Calculations on trigonal Ac3NpP2N8 [P-3m1] with DFT-r2SCAN yield an energy separation to the next valence band of the same spin of 0.53 eV.

Calculations on monoclinic K4RuO5 [C2] with DFT-r2SCAN yield an energy separation to the next valence band of the same spin of 0.00 eV.

Calculations on monoclinic Ba2ZnF8 [C2/m] with DFT-r2SCAN yield an energy separation to the next valence band of the same spin of 0.07 eV.

With r²SCAN+rVV10, we obtain for monoclinic Tl3IrF7 [Cm] an energy separation to the next valence band of the same spin of 0.14 eV.